DFT results

| Crystal | System | Theory | Remark | Result |
|---|---|---|---|---|
| Hf(CH3O)3(HCHO)···H2O product complex formed by gas-phase abstraction from Hf(CH3O)4 by OH | multiplicity: doublet | r²SCAN-D4//ωB97X-D3(BJ) | not checked against measurements | ΔH_298 with respect to the isolated reactants -162.0 kJ/mol |
| a-In–Ga–Zn–O with cation ratio In:Ga:Zn = 2:1:3 | O atom (of a hydroxyl; neighbours Zn at 2.06 Å (which has 4 O), In at 2.17 Å (5 O), In at 2.50 Å (6 O); H at 0.985 Å; 0.98 Å from the defect) at two interstitial H from a split H2 (charge 0; as one H on metal and a hydroxyl; the metals nearest to either H are Zn at 1.7 Å, Zn at 1.8 Å, Zn at 2.2 Å, In at 2.6 Å and In at 2.8 Å) | HSE06 ΔSCF on r²SCAN geometries | a learned potential made the glass | O 1s core-level shift (CLS) from the mean O binding energy in the pristine film 1.55 eV |